Computed values

With r²SCAN, we obtain for Mg₃CuS₃Se [Cm] (remark: without LO-TO splitting) a highest optical phonon frequency at Γ of 364 cm-1.
With MACE-MPA-0 (machine-learned potential), we obtain for TiNb₅Fe₄Pd₂ [I4/mmm] an atomic volume of 15.0 A^3/atom.
With r2SCAN+D3(BJ), we obtain for Ti₂S₂SeTe [P3m1] (remark: without LO-TO splitting) a highest optical phonon frequency at Γ of 373 cm-1.
With GGA-PBEsol, we obtain for Na₂LiRhCl₆ [R3] (+0.8% strain applied along the [0001] axis) (remark: without LO-TO splitting) a highest optical phonon frequency at Γ of 331 cm-1.
With PBEsol+DMFT, we obtain for Ti₂ZnN [Cmcm] a largest paramagnetic-state d-shell local moment at long times of 0.152 Bohr magnetons, a largest equal-time local magnetic moment of any d shell of 1.640 Bohr magnetons and a quasiparticle mass enhancement of 1.204.
With r²SCAN, we obtain for Sn₂Bi₂Te₅ [Cm] an atomic volume of 35.5 A^3/atom.
Calculations on Hg₂Zn₄S₃Te₃ [P3m1] with GGA-PBEsol yield a heat of formation of -0.38 eV per atom.
Calculations on 4H-Cu with GGA-PBEsol yield a ρ(300 K) of 2.0 μΩ cm. As measured, Cu (fcc, Fm-3m) has a resistivity of 1.7 μΩ cm (293 K).
Calculations on SrSi4O9 [C2] with MACE-MPA-0 (machine-learned potential) yield a polycrystalline shear modulus in the Voigt-Reuss-Hill approximation of 80.67 GPa, a polycrystalline Young's modulus (Hill) of 204.3 GPa, a ν (Hill average) of 0.266, an isotropic aggregate VP of 8.372 km s⁻¹, a polycrystalline shear wave velocity of 4.725 km s⁻¹ and a Debye temperature derived from elastic moduli of 697.5 K.
With MACE-MPA-0 (machine-learned potential), we obtain for ScHfIrCu [F4̄3m] a heat of formation of -0.65 eV per atom.
With r²SCAN, we obtain for RbCd₄P₂As [R3̄m] a lowest optical-branch frequency at the BZ center (negative for an imaginary mode) of 37.37 cm-1.
With r²SCAN, we obtain for TlGe2Sb [I-42d] a density of 6.490 g/cm3, a mean NN distance of 2.692 Å, a unit-cell edge length a of 6.250 Å, a unit-cell edge length c of 12.35 Å and a ⟨d⟩ from the Tl site to its 4 NNs of 2.703 Å.